clean Mo(110), MoOF4 adsorbed on a full inhibitor layer of butanethiol (bound by BuSH → C4H9S* + ½ H2; 5.9 per nm²), less one molecule per cell,, 1.54 nm² cell, gas at 10 Pa by transition-state theory on rev-vdW-DF2//r²SCAN+rVV10 (remark: not checked against measurements; it binds more strongly between the inhibitors; the adsorbed precursor is ionized, so this holds only at about one per cell; with estimated vibrations) → common logarithm of the fraction of sites occupied by the intact molecule at equilibrium at 400 °C, disregarding reactions -3.7
clean W(110), Mo(CO)6 adsorbed on a full inhibitor layer of 1,3-dimethylimidazol-2-ylidene (bound by IMe → C5H7N2* + ½ H2; 3.4 per nm²), 1.48 nm² cell, gas at 10 Pa by transition-state theory on optB88-vdW//r²SCAN+rVV10 (remark: not checked against measurements; with estimated vibrations) → common logarithm of the fraction of sites occupied by the intact molecule at equilibrium at 250 °C, disregarding reactions -6.7
a-Ta₂O₅ (4.7 OH/nm²), HfCl4 adsorbed on a full inhibitor layer of acetylacetone (enol) (bound by Hacac + OH* → C5H7O2* + H2O; 3.1 per nm²), 1.27 nm² cell, gas at 10 Pa by transition-state theory on ωB97M-V//r²SCAN+rVV10 (remark: not checked against measurements; one patch of a glass that a learned potential made; the slab has a lower form; with estimated vibrations) → common logarithm of the fraction of sites occupied by the intact molecule at equilibrium at 250 °C, disregarding reactions 0.0
amorphous SiO2 with 4.1 OH per nm², WCl5 adsorbed on a full inhibitor layer of acetic acid (bound by AcOH + OH* → C2H3O2* + H2O; 3.4 per nm²), 1.45 nm² cell, gas at 10 Pa by transition-state theory on optB88-vdW//r²SCAN+rVV10 (remark: not checked against measurements; one patch of a glass that a learned potential made; the slab has a lower form; with estimated vibrations) → common logarithm of the fraction of sites occupied by the intact molecule at equilibrium at 400 °C, disregarding reactions -3.9
clean TiN(100) surface, diethyl sulfide adsorbed, 1.16 nm² cell, gas at 10 Pa by transition-state theory on rev-vdW-DF2//r²SCAN+rVV10 (remark: not checked against measurements) → common logarithm of the fraction of sites occupied by the intact molecule at equilibrium at 250 °C, disregarding reactions -4.3
clean Ru(0001), H2 adsorbed on a full inhibitor layer of HCOOH (bound by HCOOH → CHO2* + ½ H2; 7.6 per nm²), 1.57 nm² cell, gas at 10 Pa by transition-state theory on optB88-vdW//r²SCAN+rVV10 (remark: r2SCAN+rVV10 missed its lab check on layers' densities and losses) → common logarithm of the fraction of sites occupied by the intact molecule at equilibrium at 250 °C, disregarding reactions -9.4
amorphous TiO2 with 4.1 OH per nm², tetrakis(dimethylamido)hafnium adsorbed on a full inhibitor layer of acetylacetone (enol) (bound by Hacac + OH* → C5H7O2* + H2O; 2.0 per nm²), less one molecule per cell,, 1.46 nm² cell, gas at 10 Pa by transition-state theory on rev-vdW-DF2//r²SCAN+rVV10 (remark: not checked against measurements; one patch of a glass that a learned potential made; with estimated vibrations) → common logarithm of the fraction of sites occupied by the intact molecule at equilibrium at 250 °C, disregarding reactions -6.3
NH₂/NH-terminated amorphous Si₃N₄ (4.3 NH₂/nm², 4.3 NH/nm²), tricarbonyl(trimethylenemethane)ruthenium adsorbed on a full inhibitor layer of acetylacetone (enol) (bound by Hacac + NH2* → C5H7O2* + NH3; 3.4 per nm²), less one molecule per cell,, 1.16 nm² cell, gas at 10 Pa by transition-state theory on HSE06-D3(BJ)//r²SCAN+rVV10 (remark: not checked against measurements; one patch of a glass that a learned potential made; the slab has a lower form; with estimated vibrations) → common logarithm of the fraction of sites occupied by the intact molecule at equilibrium at 250 °C, disregarding reactions -8.8
bare Cu(111), HfCl4 adsorbed on a full inhibitor layer of methanesulfonic acid (bound by MeSO3H → CH3SO3* + ½ H2; 5.4 per nm²), 1.48 nm² cell, gas at 10 Pa by transition-state theory on rev-vdW-DF2//r²SCAN+rVV10 (remark: not checked against measurements; the reference layer relaxed to a lower form; with estimated vibrations) → common logarithm of the fraction of sites occupied by the intact molecule at equilibrium at 250 °C, disregarding reactions -4.1
hydroxylated monoclinic ZrO2(-111), with 4.5 bridging OH per nm², HfI4 adsorbed, 1.33 nm² cell, gas at 10 Pa by transition-state theory on optB88-vdW//r²SCAN+rVV10 (remark: not checked against measurements; includes a rearrangement of the surface) → common logarithm of the fraction of sites occupied by the intact molecule at equilibrium at 250 °C, disregarding reactions 0.0
a-Si₂N₂O with NH₂, OH and NH surface densities of 1.7, 3.4 and 3.4 nm⁻², (dimethylamino)trimethylsilane adsorbed, 1.18 nm² cell, gas at 10 Pa by transition-state theory on r²SCAN+rVV10 (remark: not checked against measurements; one patch of a glass that a learned potential made; the slab has a lower form) → common logarithm of the fraction of sites occupied by the intact molecule at equilibrium at 250 °C, disregarding reactions -7.0
clean Co(0001), tetrakis(dimethylamido)hafnium adsorbed on a full inhibitor layer of acetylacetone (enol) (bound by Hacac → C5H7O2* + ½ H2; 2.7 per nm²), 1.47 nm² cell, gas at 10 Pa by transition-state theory on rev-vdW-DF2//r²SCAN+rVV10 (remark: not checked against measurements; with estimated vibrations) → common logarithm of the fraction of sites occupied by the intact molecule at equilibrium at 250 °C, disregarding reactions -10.2
amorphous Al₂O₃ with 7.2 OH per square nanometre, following O-H* + WF₆ → O-WF₅* + HF, H2 adsorbed, 1.11 nm² cell, gas at 10 Pa by transition-state theory on rev-vdW-DF2//r²SCAN+rVV10 (remark: not checked against measurements; one patch of a glass that a learned potential made; the precursor's own reaction is doubtful; the slab has a lower form) → common logarithm of the fraction of sites occupied by the intact molecule at equilibrium at 250 °C, disregarding reactions -8.4
H-passivated Si(100)-2×1 with each dimer atom bonded to one H, 3-hexyne adsorbed, 1.18 nm² cell, gas at 10 Pa by transition-state theory on rev-vdW-DF2//r²SCAN+rVV10 (remark: not checked against measurements) → common logarithm of the fraction of sites occupied by the intact molecule at equilibrium at 250 °C, disregarding reactions -9.3
amorphous HfO2 with 6.7 OH per nm², isopropanol adsorbed, 1.19 nm² cell, gas at 10 Pa by transition-state theory on r²SCAN+rVV10 (remark: not checked against measurements; one patch of a glass that a learned potential made) → common logarithm of the fraction of sites occupied by the intact molecule at equilibrium at 250 °C, disregarding reactions -1.8